ωB97X-D3(BJ) run on saddle point for the gas-phase In(CH3)3 + SiH2Cl2 → In(CH3)2Cl + SiH2ClCH3 ligand-exchange reaction, singlet-state reaction finished: imaginary frequency magnitude = 84 cm⁻¹, net Hirshfeld charge on the first reactant moiety = 0.24 e
ωB97X-D3(BJ) run on the transition state of the gas-phase protolysis SiH2I2 + CH3OH → SiH2IOCH3 + HI, singlet path finished: imaginary frequency magnitude = 88 cm⁻¹, net Hirshfeld charge on the first reactant moiety = -0.28 e